Task: estimate the r2SCAN on HSE06 geometries result for vanadium replacing Si in 4H-SiC (4H polytype, charge -1, spin 1, on the quasi-cubic site of Si, about C3v symmetry, nucleus: V with 4 C at 2.02 to 2.06 Å, part of the defect and with the most spin).
Answer: N↑ − N↓ in the atom's Voronoi cell 1.814 electrons

Task: estimate the binary-encounter-Bethe (BEB) theory on G0W0 levels//ωB97X-D3(BJ) result for gaseous ZnFI (name: fluoroiodozinc) (remark: not checked against measurements).
Answer: electron collisional ionisation rate coefficient in a Maxwellian plasma with kT_e = 2 eV 2.6e-16 m³/s, electron collisional ionisation rate coefficient in a Maxwellian plasma with kT_e = 3 eV 2.2e-15 m³/s, electron collisional ionisation rate coefficient in a Maxwellian plasma with kT_e = 5 eV 1.4e-14 m³/s and electron collisional ionisation rate coefficient in a Maxwellian plasma with kT_e = 10 eV 6.6e-14 m³/s

Q: What does r2SCAN on PBEsol geometries give for interstitial N at the ⟨100⟩ edge dislocation in W [Im-3m] (Burgers vector ⟨100⟩, line along ⟨011⟩, glide plane (011), one defect per 8.9 Å of line) (remark: this method missed its lab check)?
A: The Eb to the dislocation, positive if attractive is 3.40 eV.

Task: estimate the HSE06 result for the Ta–Sr complex (Ta_Hf–Sr_Hf) in polar orthorhombic HfO2 [Pca2_1, no. 29] (charge -2, spin 1/2, about C1 symmetry, nucleus: O with 1 Ta at 2.05 Å and 2 Hf at 2.12 to 2.16 Å, 2.05 Å from the atom with the most spin) (remark: the electron may be partly the host's own).
Answer: Fermi contact hyperfine coupling a_iso of ¹⁷O 3.71 MHz, ¹⁷O anisotropic HFCC A_aniso (A∥ = A_iso + 2A_aniso) -4.18 MHz, e²qQ/h for ¹⁷O 2.60 MHz, electric field gradient asymmetry parameter 0.25, N↑ − N↓ in the atom's Voronoi cell 0.042 electrons and Np↑ − Np↓ in the atom's PAW sphere 0.006 electrons